Within r²SCAN molecular dynamics, one impact of a neutral 50 eV Ar atom on α-cristobalite SiO2(101) with 2.4 OSiMe3 and 2.4 OH per nm² (incident along the normal, on a line that passes 1.79 Å from H 0.4 Å above the top and 1.19 Å from H 0.1 Å below the top, slab at 0 K, depths below the host's highest atom, negative above it) (remark: one trajectory, not a mean) is found to have a kinetic energy of the slab (at 26.5 fs) of 2.62 eV, a kinetic energy of the slab (at 30.9 fs) of 2.73 eV, a kinetic energy of the slab (at 43.6 fs) of 11.03 eV, a kinetic energy of the slab (at 50.5 fs) of 25.78 eV, a kinetic energy of the slab (at 138.5 fs) of 11.97 eV and a kinetic energy of the slab (at 260.4 fs) of 9.64 eV.

An ordered monolayer of the phosphonic acid C12H11O3P (R-PO(OH)2 → RPO3H* + H*, R = biphenyl-4-yl, H* on a surface anion) on bare rutile SnO2(110) (3.11 molecules per square nanometre, with 2 in the computational cell) was studied in rev-vdW-DF2 (remark: this kind of calculation missed its lab check; sensitive to the slab's thickness; such tilts were far too large; a proton has passed between the heads, so the equation gives their average form), where its mean tilt of the tails from the surface normal equals 43 degrees.

Within LC-ωPBE-D3(BJ)/SMD//B3LYP-D4, wet-chemical oxidation of the Si-Si bond in the native-oxide-on-silicon model cluster SiH(OSiH3)2-SiH3 by aqueous H2O2 containing NH3 (microsolvated by 3 additional waters, 1 M etchant with its components preassociated, oxidation via a stepwise route) (remark: this method missed its lab check) is found to have a Gibbs energy of the reactant complex relative to the separated reactants (25 °C) of 34.6 kJ/mol, a Gibbs energy of the intermediate relative to the separated reactants (adduct, 25 °C) of 24.7 kJ/mol, a Gibbs energy of the second transition state relative to the separated reactants (Si-O forms, Si-Si breaks, O-O breaks and H transfer, 25 °C) of 75.8 kJ/mol and a Gibbs energy of the product complex relative to the separated reactants (25 °C) of -514.4 kJ/mol.

Within LAK with a full core hole on r²SCAN geometries, an O atom (neighbours Zn at 1.91 Å (which has 4 O), Zn at 1.91 Å (4 O), Zn at 1.96 Å (4 O), Zn at 2.30 Å (5 O); 2.58 Å from the defect) at an O vacancy (charge +2; the missing O was bonded to 1 In and 2 Zn; nearest metals Zn at 2.2 Å, Zn at 2.3 Å, In at 2.4 Å, Zn at 3.1 Å and In at 3.1 Å) in amorphous oxide with a metal composition of In:Ga:Zn = 2:1:3 (spectrum broadened by 1 eV, photon energies calibrated using the experimental ZnO peak) (remark: not checked against measurements; a learned potential made the glass) is found to have a peak cross-section of the O K-edge absorption (1st of 3 peaks) of 0.77 Mb, a peak cross-section of the O K-edge absorption (2nd of 3 peaks) of 0.62 Mb and a peak cross-section of the O K-edge absorption (3rd of 3 peaks) of 0.66 Mb.

The reaction Si-Si + NH3 → Si-NH2 + H-Si of one molecule with one Si-Si bond in amorphous SiOₓ with x = 1.75 (modelled as Si40O70) (at one 2.37 Å bond picked for a low transition state, with the attacked Si bonded to 3 O and 1 Si, and the leaving Si to 3 O and 1 Si at angles of 107°, 110° and 112° to the bond) was studied in r²SCAN+rVV10 (remark: barely checked against measurements; the glass is a bond-switching model; probably about 0.2 eV too low, to judge by coupled cluster on molecules), where its transition-state energy (relative to the free gas and the empty glass) equals 1.32 eV and its activation barrier (from the molecule's lowest state beside the bond) equals 2.01 eV.

Al(CH3CH(CH2)CH3)2Cp adsorbed on Al-terminated Ni2Al3(10-11) was studied in detailed balance with unit sticking on optB88-vdW//rev-vdW-DF2 (remark: the same calculation in rev-vdW-DF2 missed its lab check on binding energies; an adsorbate's ring lies on the surface, and has nearly left its metal), where its log10 of the desorption rate constant in s⁻¹ (200 °C) equals -3.2, its log10 of the desorption rate constant in s⁻¹ (300 °C) equals 0.8 and its log10 of the desorption rate constant in s⁻¹ (400 °C) equals 3.6.

Within binary-encounter-Bethe (BEB) theory on G0W0 levels//ωB97X-D3(BJ), gaseous c-C4H3F5 (name: 1,1,2,2,3-pentafluorocyclobutane) (remark: not checked against measurements) is found to have an electron-impact ionization rate coefficient (Maxwellian electrons, kT = 2 eV) of 5.1e-17 m³/s, an electron-impact ionization rate coefficient (Maxwellian electrons, kT = 3 eV) of 7.1e-16 m³/s, an electron-impact ionization rate coefficient (Maxwellian electrons, kT = 5 eV) of 7.4e-15 m³/s and an electron-impact ionization rate coefficient (Maxwellian electrons, kT = 10 eV) of 5.6e-14 m³/s.

an O vacancy with added N near the interface of amorphous SiO2 on amorphous InGaZnO4 (model 2) (0.5 Å into the amorphous SiO2 from interface 2) was studied in HISS (remark: one site in one model; includes a wider rearrangement of the stack; an unsure charge correction; the same calculation in HSE06 missed its lab check), where its transition level above valence band of amorphous InGaZnO4 (+4/+3) equals 1.32 eV.

He bound to the Ru vacancy in RuSi (ruthenium monosilicide) in Pm-3m (He surrounded by 8 Si and 6 Ru, including the cost of creating the vacancy, relative to gas-phase He and pure elemental Ru) was studied in PBEsol on rescaled r²SCAN geometries (remark: not checked against measurements), where its solution energy (without zero-point energy) equals 3.60 eV and its solution energy (with zero-point energy from r2SCAN) equals 3.72 eV.

the inner-sphere complexation of [Pt(H2O)4]²⁺ with Br⁻ in water to give [PtBr(H2O)3]⁺ and H2O was studied in r²SCAN-D4/SMD//B3LYP-D4 with 12 explicit outer waters (remark: the same calculation in ωB97M-V/SMD missed its lab check; the method's mean absolute error on like measurements is 2.9 log units), where its log10 of the binding constant at 25 °C equals 4.2.

Within RPBE//rev-vdW-DF2, the reaction Co(tmeda)Cl2* + SiI3* → Co(tmeda)Cl* + SiClI3* on Co/Si-terminated CoSi2(110) (tmeda: tetramethylethylenediamine) (remark: this method puts whole depositions too far uphill) is found to have a reaction energy (each species adsorbed separately) of 0.11 eV.

gaseous MgH(NiPr2) (name: (diisopropylamido)hydridomagnesium) was studied in ωB97M-V//ωB97X-D3(BJ) (remark: the ion is at best metastable), where its Mg 3s share of the extra electron's orbital in the relaxed anion equals 41 %, its H 1s share of the extra electron's orbital in the relaxed anion equals 14 %, its share of the extra electron's orbital in the relaxed anion that lies outside the free atoms' occupied shells equals 38 % and its root-mean-square radius of the extra electron's orbital in the relaxed anion equals 2.7 Å.

A C atom (bonded to 2 H and 2 C) of intact adsorbed Si(nPr)(OMe)3 on bare (100) face of TiN (surface coverage 0.56 nm⁻²) was studied in RPBE ΔSCF on r²SCAN+rVV10 geometries (remark: not checked against measurements; the hole is probably overscreened in this small cell), where its core-level C 1s binding-energy shift (relative to C bonded to 2 H and 2 C in gaseous Si(nPr)(OMe)3, after adding the adsorbate-free surface's work function) equals -1.83 eV.

an isolated Ni adatom on 2% biaxially compressed free-standing monolayer 2H-WS2 was studied in r²SCAN+rVV10 (remark: such values missed their lab check), where its transition level above valence band (+1/0) equals -0.07 eV, its transition level below conduction band (+1/0) equals 2.17 eV, its transition level relative to the vacuum level (+1/0) equals -5.93 eV, its transition level above valence band (0/-1) equals 2.39 eV, its transition level below conduction band (0/-1) equals -0.28 eV and its transition level relative to the vacuum level (0/-1) equals -3.48 eV.

An O atom (of a hydroxyl; neighbours Ga at 1.91 Å (which has 5 O), Zn at 1.93 Å (4 O); H at 0.984 Å; 0.98 Å from the defect) at interstitial H (charge +1; as a hydroxyl; nearest metals Ga at 2.4 Å, Ga at 2.5 Å, Zn at 2.5 Å, Ga at 2.6 Å and Ga at 3.4 Å) in gallium zinc oxide (amorphous, 2 Ga per 1 Zn) was studied in r²SCAN with half a core hole (remark: such values missed their lab check; a learned potential made the glass; includes a lasting rearrangement of the glass), where its shift of the onset of the O K-edge absorption (relative to the same atom without the defect) equals 1.52 eV and its shift of the centroid of the O K-edge absorption (relative to the same atom without the defect) equals 1.54 eV.

Within r²SCAN on HSE06 geometries, B on Si's site next to Mg on Si's site in 4H-SiC in P63mc (4H polytype, charge +1, spin 1, on the quasi-cubic site of Si and the quasi-cubic site of Si, about C1 symmetry, nucleus: C with 3 Si at 1.86 to 1.87 Å and 1 Mg at 2.19 Å, 3.37 Å from the atom with the most spin) is found to have a net spin on the atom (in its Voronoi cell) of 0.393 electrons.

the reactant complex of the gas-phase reaction MoO2Br2 + Si(NH2)4 → MoO2(NH2)Br + SiBr(NH2)3 (singlet; second reactant: a molecular model of an amino group; surface modeled: silicon nitride) was studied in ωB97X-D3(BJ), where its Mo-Br distance (bond that the reaction breaks) equals 2.52 Å, its Mo-Br Mayer bond order (bond that the reaction breaks) equals 0.87, its Si-N distance (bond that the reaction breaks) equals 1.77 Å, its Si-N Mayer bond order (bond that the reaction breaks) equals 1.00, its Mo-N distance (bond that the reaction forms) equals 2.39 Å and its Mo-N Mayer bond order (bond that the reaction forms) equals 0.34.

initially clean ZrN(100) after adsorption of 19.1 F atoms per nm² (0.84 nm^2 surface supercell) was studied in r²SCAN+rVV10 (remark: a rebuilt layer, which a real surface needn't reach; from a provisional projection; the slab may be too thin), where its mean F-Zr ICOHP (added F bonded to 2 Zr) equals -3.63 eV and its mean F-Zr bond order ICOBI (added F bonded to 2 Zr) equals 0.40.

gaseous Ga(O2CH)3 (name: tris(formato)gallium) was studied in binary-encounter-Bethe (BEB) theory on Hartree-Fock orbitals with an ωB97M-V threshold (remark: this method missed its lab check), where its peak total electron-impact ionization cross section equals 15.3 Å².

Within HSE06 on r²SCAN+rVV10 geometries, sphalerite-structure ZnO:(Li,Al) with 4.17 at.% Li and 4.17 at.% Al relative to all cations (relaxed lattice parameters and positions (zero stress), one Zn44Li2Al2O48 SQS, no configurational averaging) (remark: not checked against measurements) is found to have an energy relative to the wurtzite phase of 30.2 meV per formula unit.

Within r²SCAN on HSE06 geometries, a Sc–N defect pair (Sc_Al–N_i) in AlN (aluminum nitride) (charge +1, spin 1, about Cs symmetry, nucleus: Al with 4 N at 1.84 to 1.91 Å, 2.6 Å from the atom with the most spin, mean of 2 alike) is found to have a quadrupole coupling eQVzz/h of ²⁷Al of 12.9 MHz and a net spin on the atom (in its Voronoi cell) of 0.032 electrons.

a freestanding anatase (I41/amd) TiO2 (101) slab with 6 cation layers (p(2×1), clean surfaces, 2 substitutional Ga at Ti sites with 1 O vacancy per 39 Å² cell, dopants in the middle of the film) was studied in r²SCAN+rVV10 (remark: not checked against measurements; the k-mesh can miss a band edge), where its ionisation energy (face with the higher vacuum level) equals 7.74 eV, its ionisation energy (face with the lower vacuum level) equals 7.68 eV, its electron affinity (face with the higher vacuum level) equals 4.91 eV, its electron affinity (face with the lower vacuum level) equals 4.84 eV and its calculated band gap (counting any surface states) equals 2.84 eV.

Within HSE06, a Bi atom occupying a Ti lattice site in anatase (titanium dioxide) (total magnetic moment 1 μB for q = 0 and 0 μB for q = -1) (remark: one charge is never the lowest (negative U); such energies were too low in their lab check) is found to have a vertical emission energy if radiative (electron capture at charge 0) of 0.41 eV and a vertical photoionization energy (electron release from charge -1) of 2.24 eV.

Within HSE06-D3//r²SCAN+rVV10, dicobalt hexacarbonyl tert-butylacetylene adsorbed on bare Si(100), with buckled dimers (p(2×2)) (intact molecule, surface coverage 0.42 nm^-2) (remark: the same calculation in r2SCAN+rVV10 missed its lab check; partly dissociated, with a bond stretched by over 18%) is found to have an adsorption energy (negative if bound) of -3.45 eV.

the reaction Ti(N(CH3)2)3(Cp)* → Ti(N(CH3)2)2(Cp)* + N(CH3)2* on Si-terminated C54-TiSi2(111) precovered with 7.7 CH3 per nm² (cell cross-section 1.82 nm^2) was studied in rev-vdW-DF2 (remark: this method missed its lab check on clean surfaces' barriers; the barrier may be too high, as the path starts above the reactants' lowest state; the surface itself rearranges; the layer rearranges into a higher form than its reference, and a lower one may exist; it binds differently on the clean surface), where its energy of the transition state less that on the clean surface, both relative to the gas equals 2.04 eV.

A Si–O defect pair (Si_Hf–O_i) in HfO2 (hafnium oxide) in Pca2_1 (charge +1, spin 1/2, about C1 symmetry, nucleus: Hf with 7 O at 2.02 to 2.26 Å, 3.11 Å from the atom with the most spin) was studied in r²SCAN on HSE06 geometries (remark: the electron may be partly the host's own; the isotropic part lacks core polarization), where its isotropic ¹⁷⁷Hf hyperfine coupling a equals 15.1 MHz and its axial ¹⁷⁷Hf hyperfine coupling b (A∥ = a + 2b) equals 4.45 MHz.

An O atom (bonded to 2 In and 1 Zn; to 2 In and 2 Zn without the defect; 2.98 Å from the defect) at an O vacancy holding one H (charge +1; as H on metal; the missing O was bonded to 1 In and 2 Zn; nearest metals Zn at 1.9 Å, Zn at 2.0 Å, In at 2.3 Å, Zn at 2.8 Å and Zn at 3.1 Å) in amorphous oxide with a metal composition of In:Ga:Zn = 5:1:6 was studied in r²SCAN (remark: such values missed their lab check; a learned potential made the glass; includes a lasting rearrangement of the glass; the sign means little, as η is near 1), where its quadrupole coupling C_Q of ¹⁷O equals 4.42 MHz and its field-gradient asymmetry η equals 0.93.

Within HSE06-D3(BJ)//r²SCAN+rVV10, the reaction NH3(g) → NH2* + H* (dissociative adsorption) at two neighbouring top atoms (bare C and bare C) on otherwise H-terminated diamond (111) surface (periodic surface cell, 0.88 nm²) (remark: not checked against measurements; a structure isn't fully relaxed; its electronic state is in doubt) is found to have an adsorption energy before reaction (negative if bound) of -0.23 eV and a reaction energy (from the separated reactants to the product) of -3.36 eV.

Within r²SCAN with a full core hole, an O atom (neighbours In at 2.00 Å (which has 5 O), In at 2.09 Å (5 O), In at 2.13 Å (6 O)) in amorphous In-Ga oxide (In:Ga = 2:1) (defect-free, quenched sample 7, 1 eV broadening, energy scale calibrated to ZnO's measured peak) (remark: such values missed their lab check; a learned potential made the glass) is found to have an onset of the O K-edge absorption (where the cross-section reaches 0.25 Mb) of 531.44 eV, a centroid of the O K-edge absorption (over 528 to 548 eV) of 538.47 eV, a peak energy of the O K-edge absorption (1st of 2 peaks) of 533.3 eV and a peak energy of the O K-edge absorption (2nd of 2 peaks) of 537.9 eV.

polar Pca2₁ Hf0.5Zr0.5O2 with cation-site fractions of 3.12% Ga and 3.12% P (relaxed lattice parameters and positions (zero stress), one Hf15Zr15GaPO64 SQS, no configurational averaging) was studied in PBEsol, where its mean static permittivity (at fixed strain) equals 25.1, its static permittivity along the long axis a (at fixed strain) equals 21.1, its static permittivity along b (at fixed strain) equals 26.7 and its static permittivity along the polar axis c (at fixed strain) equals 27.7.

Magnesium impurity atoms dissolved in Nb4N3 in I4/mmm (rich limits from the elemental reference phases or the onset of spontaneous vacancy formation, neglecting secondary compound phases) was studied in optB86b-vdW on r²SCAN geometries (remark: not checked against measurements), where its equilibrium activation energy of diffusion as an interstitial, from its most stable site (Nb-rich) equals 8.76 eV and its equilibrium activation energy of diffusion as an interstitial, from its most stable site (N-rich) equals 10.77 eV.

Within ωB97M-V//r²SCAN+rVV10, the WF6/GaP(110) adsorption system with a bare substrate (intact molecule, surface coverage 0.80 nm^-2) (remark: the same calculation in r2SCAN+rVV10 missed its lab check) is found to have an adsorption energy (negative if bound) of -0.74 eV.